Computed values

Task: estimate the DFT (LDA) result for Mo3AlC2 MAX phase (remark: doubtful: it includes the strain energy of another functional's geometry).
Answer: formation energy -0.12 eV/atom

Task: estimate the optB86b-vdW result for V8N5 in Cmmm (remark: doubtful: it includes the strain energy of another functional's geometry).
Answer: formation energy -1.08 eV/atom

Q: What does DFT-r2SCAN give for VPtS4 in P2/m (remark: doubtful: it includes the strain energy of another functional's geometry)?
A: The formation energy is -0.64 eV/atom.

Q: What does PET-OMat-S (machine-learned potential) give for Mn2PtNiSb2 in P-62m?
A: The formation energy is -0.03 eV/atom.